Computed values

compound & space group & theory & result \\
\hline
monoclinic copper iron fluoride Cu2FeF6 & P21 & r²SCAN+U & density 4.68 g/cc; energy relative to the most stable decomposition products 20 meV/atom \\
rhombohedral Li7PS2 & R-3 & DFT-r2SCAN & density 1.09 g/cc; energy relative to the most stable decomposition products 257 meV/atom; cohesive energy 3.00 eV/atom \\
tetragonal TaRhZn intermetallic & I4mm & DFT-r2SCAN & density 12.90 g/cc; energy relative to the most stable decomposition products 159 meV/atom; cohesive energy 5.28 eV/atom; Fermi-level density of states 0.53 per eV per atom \\
triclinic AlBaO4 & P-1 & DFT-r2SCAN & density 4.06 g/cc; energy relative to the most stable decomposition products 50 meV/atom; cohesive energy 5.25 eV/atom \\
orthorhombic strontium niobium selenide SrNbSe3 & Pnma & r²SCAN+rVV10 & density 5.58 g/cc; energy relative to the most stable decomposition products 155 meV/atom; cohesive energy 4.77 eV/atom; Fermi-level density of states 0.46 per eV per atom \\
CoPd5Si2 & P-4 & DFT-r2SCAN & density 9.59 g/cc; energy relative to the most stable decomposition products 77 meV/atom; cohesive energy 4.80 eV/atom; Fermi-level density of states 0.37 per eV per atom \\
orthorhombic Au2CSe & Cmcm & r²SCAN+rVV10 & density 11.54 g/cc; energy relative to the most stable decomposition products 206 meV/atom; cohesive energy 4.35 eV/atom; Fermi-level density of states 0.28 per eV per atom \\
tetragonal neodymium zirconium nitride Nd2Zr3N3 & P4/mmm & DFT-r2SCAN & density 6.92 g/cc; energy relative to the most stable decomposition products 317 meV/atom; Fermi-level density of states 0.56 per eV per atom \\